[r2SCAN] CuIn2AsS2 (space group I-4m2), P substituting for S, 1 in 10: energy of substitution = 1.32 eV
[N12] triclinic CuWO4, indium on the tungsten site, 1 in 4 (remark: not the ground state; doubtful: it includes the strain energy of another functional's geometry): energy of substitution = 6.78 eV
[TM] ScAu3O6 (space group P-1, no. 2), zinc on the gold site (site 1 of 3), 1 in 9 (remark: doubtful: it includes the strain energy of another functional's geometry): energy of substitution = -1.35 eV
[MACE-MPA-0 (machine-learned potential)] Sc4C3 (space group I-43d), Sr substituting for Sc, 1 in 16: energy of substitution = 3.10 eV
[PBEsol] A15 Cr3Si, palladium on the chromium site, 1 in 24: energy of substitution = 1.59 eV
[PET-OMAD-S (machine-learned potential)] Y4Zn3In (space group R-3m, no. 166), lead on the indium site, 1 in 4: energy of substitution = -0.05 eV
[r²SCAN+rVV10] cubic Hf3N4, barium on the hafnium site, 1 in 12: energy of substitution = 6.44 eV
[r²SCAN+SOC] Mg2La3In (space group C2/m, no. 12), mercury on the indium site, 1 in 4: energy of substitution = 0.07 eV
[optB86b-vdW] MoB (space group C2/c, no. 15), zirconium on the molybdenum site, 1 in 14 (remark: doubtful: it includes the strain energy of another functional's geometry): energy of substitution = -0.62 eV
[HSE06] IrN2 (space group P21/c, no. 14), oxygen on the nitrogen site (site 2 of 2), 1 in 24 (remark: doubtful: it includes the strain energy of another functional's geometry): energy of substitution = -0.09 eV
[r2SCAN] MoCo3Si5 (space group I-4m2, no. 119), ruthenium on the cobalt site (next to 8 Si), 1 in 12: energy of substitution = 0.52 eV
[PBEsol+D3(BJ)] Cd2Hg2STe3 (space group Pmm2, no. 25), phosphorus on the tellurium site (site 1 of 3), 1 in 12 (remark: doubtful: it includes the strain energy of another functional's geometry): energy of substitution = 1.03 eV